Calculations on LiZn2InSe4 (I-42m) with MACE-MPA-0 (machine-learned potential) yield a lowest zone-center optical phonon frequency (negative if imaginary) of 63.83 cm⁻¹.
Calculations on W4AlGe (I422) with hybrid DFT (HSE06) yield a lowest zone-center optical phonon frequency (negative if imaginary) of 85.47 cm⁻¹.
Calculations on orthorhombic Ga₃Al₂P₃Sb₂ (#44) (-3% (001) biaxial strain, out-of-plane dimension fixed) with DFT-PBEsol yield a lowest zone-center optical phonon frequency (negative if imaginary) of 28.98 cm⁻¹.
Calculations on rhombohedral GaAl₃BP₅ (#160) (+1% isotropic strain within the (0001) plane) with DFT (r2SCAN) yield a lowest zone-center optical phonon frequency (negative if imaginary) of 70.94 cm⁻¹.
With rVV10, we obtain for trigonal Ti₃S₂Se₄ (#164) a lowest zone-center optical phonon frequency (negative if imaginary) of 25.31 cm⁻¹.
With DFT (r2SCAN), we obtain for monoclinic Ge₄Si₃C (#6) (-3.6% isotropic strain within the (100) plane) a lowest zone-center optical phonon frequency (negative if imaginary) of 56.45 cm⁻¹.
With optB88-vdW, we obtain for monoclinic InSbTe₄ (#12) a lowest zone-center optical phonon frequency (negative if imaginary) of 42.25 cm⁻¹.
Calculations on rhombohedral ScGeSbSe₄ (#160) with DFT (LDA) yield a lowest zone-center optical phonon frequency (negative if imaginary) of 44.42 cm⁻¹.